Ga₄Sb₂SnTe (I4̄2m, #121), tellurium-site phosphorus (P_{Te}), sublattice concentration 1/4 / PET-MAD-S 1.6 (machine-learned potential) / energy of substitution 0.2 eV
Al₂Au₄LaZn (R3̄m, #166), zinc-site copper (Cu_{Zn}), sublattice concentration 1/4 / r2SCAN meta-GGA / energy of substitution 0.1 eV
Mo₂TaVW₄ (P4̄m2, #115), tantalum-site zirconium (Zr_{Ta}), sublattice concentration 1/4 / PET-MAD-S 1.6 (machine-learned potential) / energy of substitution 0.5 eV
Na₂PtS₂ (Cmc2₁, #36), sulfur-site tellurium (Te_{S}) (7-fold site), sublattice concentration 1/12 / r2SCAN+rVV10 / energy of substitution 1.0 eV
In₂NiTe₄ (I4̄, #82), nickel-site copper (Cu_{Ni}), sublattice concentration 1/5 / GGA-PBEsol (remark: doubtful: the cells may be in different spin or electronic states, so their differences needn't come from the stated change) / energy of substitution -0.2 eV
Ba3SrAs (R-3m), K substituting for Ba, 1 in 21 / GGA-PBEsol / energy of substitution 0.7 eV
MgPb₃S₆Sn₂ (P3m1, #156), lead-site germanium (Ge_{Pb}) (site 1 of 3), sublattice concentration 1/9 / r2SCAN meta-GGA / energy of substitution 0.9 eV
C₂Hf₃Zr (R3̄m, #166), hafnium-site vanadium, sublattice concentration 1/12 / HSE06 hybrid DFT (remark: doubtful: it includes the strain energy of another functional's geometry) / energy of substitution 1.0 eV
Ca₃Ir₄Si₄ (I4̄2m, #121), iridium-site cobalt (Co_{Ir}), sublattice concentration 1/12 / r2SCAN meta-GGA / energy of substitution 1.2 eV
Al₃PdZr₂ (R3̄m, #166), zirconium-site titanium (Ti_{Zr}), sublattice concentration 1/8 / GGA-PBEsol / energy of substitution 0.5 eV
La2PtSe (R-3m), Cl substituting for Se, 1 in 7 / OFR2 (remark: doubtful: it includes the strain energy of another functional's geometry) / energy of substitution 0.2 eV
Ge₄Ir (P3₁21, #152), iridium-site magnesium (Mg_{Ir}), sublattice concentration 1/6 / r2SCAN meta-GGA / energy of substitution 2.9 eV
Zr2Si (I4/mcm), Sb substituting for Zr, 1 in 16 / PET-OMat-S (machine-learned potential) / energy of substitution 1.3 eV
MgYZn (P31m, #157), magnesium-site cadmium (Cd_{Mg}), sublattice concentration 1/9 / GGA-PBEsol / energy of substitution -0.4 eV
OZr₄ (Pm3̄m, #221), oxygen-site sulfur (S_{O}), sublattice concentration 1/7 / GGA-PBEsol / energy of substitution 3.0 eV
cassiterite (stannic oxide), tin-site magnesium (Mg_{Sn}), sublattice concentration 1/8 / r2SCAN meta-GGA / energy of substitution 2.3 eV
Au₂InNi₂ (C2/c, #15), gold-site mercury (Hg_{Au}) (next to 2 Au, 2 In and 6 Ni), sublattice concentration 1/12 / GGA-PBEsol / energy of substitution 0.2 eV
MgMn₂Pd₅ (C2/m, #12), palladium-site zinc (Zn_{Pd}) (next to 2 Mg, 4 Mn and 6 Pd), sublattice concentration 1/20 / GGA-PBEsol (remark: doubtful: it relaxed to a cell whose proportions differ from the given one's by over 8%) / energy of substitution 0.1 eV
HgKRbTe (F4̄3m, #216), potassium-site lithium (Li_{K}), sublattice concentration 1/8 / r2SCAN meta-GGA / energy of substitution 0.7 eV
As₂Nb₃P₂Ta (P1, #1), niobium-site tungsten (W_{Nb}) (next to 2 As and 4 P), sublattice concentration 1/9 / vdW-DF-cx (remark: doubtful: it includes the strain energy of another functional's geometry) / energy of substitution 1.3 eV
AgAsNi₂O₆ (R3, #146), silver-site zinc (Zn_{Ag}), sublattice concentration 1/4 / r2SCAN+rVV10 / energy of substitution -3.3 eV
Ge₂SiSn (R3m, #160), tin-site gallium (Ga_{Sn}) (site 2 of 2), sublattice concentration 1/8 / GGA-PBEsol / energy of substitution -0.2 eV
In5AlAs6 (C2), Zn substituting for Al, 1 in 4 / r2SCAN meta-GGA (remark: doubtful) / energy of substitution 1.1 eV
GaLa₃O₆ (Cmc2₁, #36), oxygen-site hydrogen (H_{O}) (site 1 of 4), sublattice concentration 1/24 / MACE-MPA-0 (machine-learned potential) / energy of substitution 4.2 eV
FeIr₃ (P4/mmm, #123), iron-site tungsten (W_{Fe}), sublattice concentration 1/8 / r2SCAN meta-GGA (remark: doubtful) / energy of substitution -1.5 eV
AlCuPt₂ (P4/mmm, #123), platinum-site rhodium (Rh_{Pt}), sublattice concentration 1/16 / HSE06 hybrid DFT / energy of substitution 0.4 eV
PtS₅Se₃Sn₃ (Pm, #6), sulfur-site tellurium (Te_{S}) (site 1 of 5), sublattice concentration 1/10 / vdW-DF3-opt2 (remark: doubtful: it includes the strain energy of another functional's geometry) / energy of substitution 0.9 eV
ZrRu2Sn (Fm-3m), In substituting for Sn, 1 in 8 / GGA-PBEsol / energy of substitution 0.6 eV
Zr6CoIn2 (P-62m), Hf substituting for Zr (13-fold site), 1 in 18 / r2SCAN meta-GGA / energy of substitution 0.2 eV
Ag₃NO₃Se (R3c, #161), selenium-site phosphorus (P_{Se}), sublattice concentration 1/4 / r2SCAN meta-GGA (remark: doubtful) / energy of substitution -5.3 eV
Cu₄Ge₂Zr₃ (P31m, #157), copper-site platinum (Pt_{Cu}) (9-fold site), sublattice concentration 1/12 / LAK (remark: doubtful: it includes the strain energy of another functional's geometry) / energy of substitution -1.4 eV
CdSeTe₃Zn₃ (R3m, #160), cadmium-site indium (In_{Cd}), sublattice concentration 1/4 / GGA-PBEsol / energy of substitution 1.0 eV